DFT results

r²SCAN predicts that tetragonal Ta<sub>3</sub>Ni<sub>4</sub> (100) (space group I4/mmm) (4.7 Å film) has a mean nearest-neighbour distance of 2.491 Å, a slab thickness between the outermost nuclei of 2.940 Å and a minimum nearest-neighbour distance of 2.456 Å.